DFT results

Interstitial Cl (Cl_i) diffusion in TiSi2 (space group Cmcm) (on the way Cl takes a site of Si and pushes that atom out, at the highest saddle for diffusion within the (010) plane, Cl next to 4 Si and 1 Ti, host Si displaced off the lattice sites) was studied in DFT (r2SCAN), where its Bader charge on Cl equals -1.15 e and its V_Bader(Cl) equals 16.0 Å³.

Within r²SCAN on r²SCAN+rVV10 geometries, a Cl atom (bonded to Hf; accepting an H bond from O; one of 2 alike) of intact adsorbed HfCl4 on hydroxyl-terminated alpha-Al2O3(0001) with 5.1 terminal and 5.1 bridging OH groups per square nanometer (coverage 0.73 per nm²) (remark: a bond of the surface opens) is found to have a Bader atomic charge q(Cl) in the electronic ground state of -0.67 e, a Bader charge of Cl with the core hole (hole charge included) of 0.05 e, a gain in QTAIM electron population of the adsorbate due to the core hole (exaggerates the charge transfer) of 0.13 and a highest minus lowest initial-state Cl 2p3/2 core-level shift (CLS) among like atoms of 0.09 eV.

A Cl atom (bonded to Mo) of intact adsorbed MoO2Cl2 on ZnO(10-10) (wurtzite), fluorinated, 11.9 F per square nanometre (coverage 0.75 per nm²) was studied in r²SCAN on r²SCAN+rVV10 geometries (remark: the surface is metastable, as it has a lower form; partly dissociated, with a bond stretched by over 18%; at best metastable, as a reacted form is lower; a bond of the surface opens), where its Bader atomic charge q(Cl) in the electronic ground state equals -0.43 e, its Bader charge of Cl with the core hole (hole charge included) equals 0.14 e and its gain in QTAIM electron population of the adsorbate due to the core hole (exaggerates the charge transfer) equals 0.35.

A Cl atom (in Cl3Si; bonded to Si, and to Hf of the surface; one of 2 alike) of reacted SiCl4 (split into Cl3Si (on Hf and O) and Cl (with no bond to the surface)) on hydroxyl-covered m-HfO2(-111) with terminal OH at 2.3/nm², bridging OH at 2.3/nm² and H2O at 2.3/nm² (coverage 0.76 per nm²) was studied in r²SCAN on r²SCAN+rVV10 geometries (remark: other products may be lower), where its Bader atomic charge q(Cl) in the electronic ground state equals -0.73 e, its Bader charge of Cl with the core hole (hole charge included) equals -0.01 e, its gain in QTAIM electron population of the adsorbate due to the core hole (exaggerates the charge transfer) equals 0.19 and its highest minus lowest initial-state Cl 2p3/2 core-level shift (CLS) among like atoms equals 0.14 eV.

Within r²SCAN on r²SCAN+rVV10 geometries, a Cl atom (bonded to Zr; one of 4 alike) of intact adsorbed ZrCl4 on amorphous SiO2 bearing 4.1 fluorine atoms per square nanometer (coverage 0.69 per nm²) (remark: one small patch, and a learned potential made the glass; the surface is metastable, as it has a lower form) is found to have a Bader atomic charge q(Cl) in the electronic ground state of -0.57 e, a Bader charge of Cl with the core hole (hole charge included) of 0.10 e, a gain in QTAIM electron population of the adsorbate due to the core hole (exaggerates the charge transfer) of 0.05 and a highest minus lowest initial-state Cl 2p3/2 core-level shift (CLS) among like atoms of 0.13 eV.

A Cl atom (in Cl2MoO2; bonded to Mo; one of 2 alike) of reacted MoO2Cl2 (turned into Cl3MoO2 (with Cl from the slab, on Si)) on Si0.5Ge0.5(100)-(2×1):Cl with one Cl per dimer atom (coverage 0.82 per nm²) was studied in r²SCAN on r²SCAN+rVV10 geometries (remark: one random arrangement of the alloy; other products may be lower), where its Bader atomic charge q(Cl) in the electronic ground state equals -0.44 e and its highest minus lowest initial-state Cl 2p3/2 core-level shift (CLS) among like atoms equals 0.31 eV.

A Cl atom (in Cl2Ga; bonded to Ga, and to Si of the surface) of reacted GaCl3 (split into Cl2Ga (on Co and Si) and Cl (on Co and Si)) on clean CoSi2(111) with the surface stacking sequence Si/Co/Si (coverage 0.91 per nm²) was studied in r²SCAN on r²SCAN+rVV10 geometries (remark: other products may be lower), where its Bader atomic charge q(Cl) in the electronic ground state equals -0.69 e, its Bader charge of Cl with the core hole (hole charge included) equals -0.07 e and its gain in QTAIM electron population of the adsorbate due to the core hole (exaggerates the charge transfer) equals 0.53.